DFT results

the thallium silver fluoride TlAg2F6 (P21/c) was studied in r²SCAN, where its resistivity times mean free path along worst axis equals 693 ×10⁻¹⁶ Ω m² and its spin polarisation of current equals -100 %.
Within r²SCAN, the yttrium nickel iridium germanide Y2Ni4IrGe3 (P-4m2) is found to have a resistivity times mean free path along worst axis of 26.4 ×10⁻¹⁶ Ω m².
the palladium boride Pd5B2 (C2/c) was studied in r²SCAN, where its resistivity times mean free path along worst axis equals 18.9 ×10⁻¹⁶ Ω m².
CaMg8Cu4 intermetallic (I4/mmm) was studied in r²SCAN, where its resistivity times mean free path along worst axis equals 13.7 ×10⁻¹⁶ Ω m².
Within r²SCAN, Cr4Rh7Pt (P-1) is found to have a resistivity times mean free path along worst axis of 22.8 ×10⁻¹⁶ Ω m².
Zr2Fe7 intermetallic (C2/m) was studied in r²SCAN, where its resistivity times mean free path along worst axis equals 21.4 ×10⁻¹⁶ Ω m² and its spin polarisation of current equals 59 %.
SrSn4 (Cmcm) was studied in r²SCAN, where its resistivity times mean free path along worst axis equals 17.2 ×10⁻¹⁶ Ω m².
Within r²SCAN, Pb2OsO5 (Immm) is found to have a resistivity times mean free path along worst axis of 69.1 ×10⁻¹⁶ Ω m².